First-principles data

1. hexagonal Na₂YF₆ (space group P6̄2m): r²SCAN EFG Vzz (Na) 0.88 ×10²¹ V/m², EFG asymmetry (Na) 0.00, magnitude of the Na quadrupole coupling constant 2.22 MHz, max. NQR freq. (Na) 1.11 MHz, EFG Vzz (Y) -1.10 ×10²¹ V/m², EFG asymmetry (Y) 0.00
2. monoclinic Sr₃Pt₂Ga₄ (space group C2/m): r²SCAN 5d orbital population per Pt atom (occupied states) 9.1, Pt 5d-band center vs. EF (occupied states) -3.27 eV, 4s orbital population per Ga atom (occupied states) 1.4, Ga 4s-band center vs. EF (occupied states) -6.22 eV, 4p orbital population per Ga atom (occupied states) 2.5, Ga 4p-band center vs. EF (occupied states) -2.27 eV
3. SrY3Al8 (space group P3m1): r²SCAN (remark: metallic, and in good metals electrons carry most of the heat) Pugh ratio (K/G) 1.36, P-wave velocity VP 6.25 km s⁻¹, transverse sound velocity 3.81 km s⁻¹, mean acoustic wave velocity 4.21 km s⁻¹, Debye temperature θD 454 K, κ_min 1.0 W/(m·K)
4. monoclinic Ba₂Cu(AsO₄)₂ (space group C2/m): r²SCAN ΔE to next VB (same spin) 0.51 eV
5. C14H18BrClN2 (space group P-1): r2SCAN+rVV10 ⟨V_Bader⟩(C) 9.7 Å³, ⟨V_Bader⟩(H) 6.0 Å³, ⟨V_Bader⟩(N) 10.8 Å³, ⟨V_Bader⟩(Br) 33.9 Å³, ⟨V_Bader⟩(Cl) 36.9 Å³
6. monoclinic K₃BaAc₂O₆ (space group C2/m): r²SCAN cell volume per atom 20 Å3/atom
7. orthorhombic LaPt₅Ga₂ (space group Immm): r²SCAN real part of the dielectric constant at a wavelength of 633 nm 1.4, dielectric loss factor ε″ at 633 nm wavelength 25
8. trigonal TlVW₂O₈ (space group P3̄m1): r2SCAN+U electron eff. mass (ab plane) 18 m₀
9. cubic Zr₄Mn₇Ge₆ (space group Im3̄m): r²SCAN interband contribution to ε2 at 0.5 eV 68, interband contribution to ε2 at 0.75 eV 46, interband contribution to ε2 at 1 eV 36, interband contribution to ε2 at 1.25 eV 29, interband contribution to ε2 at 1.5 eV 27, interband contribution to ε2 at 2 eV 18
10. orthorhombic YPtGe₂ (space group Immm): r²SCAN reflectivity (450 nm) 47 %, reflectivity (550 nm) 48 %, reflectivity (633 nm) 50 %, reflectivity (650 nm) 50 %
11. orthorhombic IrPTe (space group Pmn2₁): r²SCAN cell volume per atom 19 Å3/atom
12. triclinic AgAu₂F₈ (space group P1̄): r2SCAN+rVV10 Néel transition temperature 2.9 K, mean-field estimate of the ordering temperature 4.8 K, Curie–Weiss temperature -2.1 K, energy span of the magnon dispersion 3.8 meV, maximum magnon velocity v_max 1.4 km s⁻¹, minimum magnon velocity v_min 0.18 km s⁻¹
13. orthorhombic Ca₂VO₃ (space group Immm): r2SCAN+U net magnetic moment μ 0.0 μB/atom
14. tetragonal ScZrAl (space group I4mm): r²SCAN reflectivity (450 nm) 46 %, reflectivity (550 nm) 57 %, reflectivity (633 nm) 54 %, reflectivity (650 nm) 55 %
15. hexagonal La₃Mg₃PdIn₂ (space group P6̄2m): r²SCAN K0 51 GPa
16. tetragonal Cs₁₀Po₄Se (space group I4/m): r2SCAN+rVV10 EFG Vzz (Po) 1.33 ×10²¹ V/m², EFG asymmetry (Po) 0.88, EFG Vzz (Se) 0.063 ×10²¹ V/m², EFG asymmetry (Se) 0.00
17. Y3ReO7 (space group C2221): r2SCAN shifted to the HSE06 gap long-wavelength index of refraction 2.10, high-frequency dielectric constant 4.43, refractive index at 589 nm 2.23, birefringence in the long-wavelength limit 0.034, birefringence value (Δn) at λ = 589 nm 0.156, E_onset (direct absorption, α = 1/μm) 2.02 eV
18. monoclinic NbPt₈Ga₂ (space group C2/m): r²SCAN 4p orbital population per Ga atom (occupied states) 2.3, Ga 4p-band center vs. EF (occupied states) -4.66 eV
19. orthorhombic BaAg₂TiO₄ (space group I222): r²SCAN 4d orbital population per Ag atom (occupied states) 9.8, Ag 4d-band center vs. VBM (occupied states) -3.35 eV, 5p orbital population per Ba atom (occupied states) 5.9, Ba 5p-band center vs. VBM (occupied states) -12.53 eV, 3d orbital population per Ti atom (occupied states) 2.1, Ti 3d-band center vs. VBM (occupied states) -4.08 eV
20. tetragonal Ba₂Au₃Al₄Ge (space group P4̄m2): r²SCAN worst-axis resistivity scaling figure of merit ρ0 × λ 51.8 ×10⁻¹⁶ Ω m²
21. monoclinic ThSn₂F₈ (space group C2/m): r2SCAN+rVV10 cell volume per atom 15 Å3/atom
22. monoclinic CsLiHfSe₃ (space group P2₁/m): r2SCAN+rVV10 electron density-of-states effective mass 1.9 m₀, effective conduction band density of states (300 K) 6.8e+19 per cm³, energy offset of the second conduction band from the first 0.30 eV, effective mass of holes 0.84 m₀, hole density-of-states effective mass 1.6 m₀, valence band effective density of states Nv at room temperature 5.1e+19 per cm³
23. monoclinic BaHfBr₆ (space group C2/m): HSE calculated direct band gap 4.19 eV, calculated fundamental gap including spin–orbit effects 3.87 eV, calculated min. direct gap (incl. SOC) 4.13 eV
24. orthorhombic Ti₂Zn (space group Cmcm): r²SCAN absorption cross section per unit volume of a small sphere in water from 400 to 700 nm 12 μm²/μm³, absorption cross section per unit volume of a small sphere in water from 700 to 1350 nm 4.3 μm²/μm³